Simulation summary

TiN in Fm-3m, C trapped at a vacancy of N / PBEsol on rescaled r2SCAN geometries (remark: not checked against measurements) / log10 of the vacancies per host atom needed to trap half of the C (100 °C) -90.4 / log10 of the vacancies per host atom needed to trap half of the C (400 °C) -49.8 / log10 of the vacancies per host atom needed to trap half of the C (800 °C) -31.0
Ta in P4₂/mnm, No. 136, C at a vacancy trap site, lowest in energy of the symmetry-distinct Ta sites / PBEsol on rescaled r2SCAN geometries (remark: not checked against measurements; includes the vacancy's move to another kind of site) / log10 of the vacancies per host atom needed to trap half of the C (100 °C) -5.7 / log10 of the vacancies per host atom needed to trap half of the C (400 °C) -3.3 / log10 of the vacancies per host atom needed to trap half of the C (800 °C) -2.2